Computed values

| Crystal | Space group | System | Functional | Result |
|---|---|---|---|---|
| Ba₁.₅Sr₁.₅GeO | Pnma, orthorhombic | randomly mixed alloy | r2SCAN+rVV10 | mean nearest neighbour distances (Ba–O) 2.72 Å; mean nearest neighbour distances (Sr–O) 2.56 Å |
| Ni₃Ge₀.₂₅Sn₀.₇₅ | Pm3̄m, cubic | randomly mixed alloy | r2SCAN meta-GGA | mean nearest neighbour distances (Ni–Ge) 2.53 Å; mean nearest neighbour distances (Ni–Sn) 2.60 Å |
| Hf0.733Zr0.267C | Fm-3m | random alloy | r2SCAN meta-GGA | mean nearest neighbour distances (Hf–C) 2.33 Å; mean nearest neighbour distances (Zr–C) 2.34 Å |
| Co₂MnGa₀.₅Sb₀.₅ | Fm3̄m, cubic | randomly mixed alloy | r2SCAN meta-GGA | mean nearest neighbour distances (Co–Ga) 2.50 Å; mean nearest neighbour distances (Co–Sb) 2.54 Å |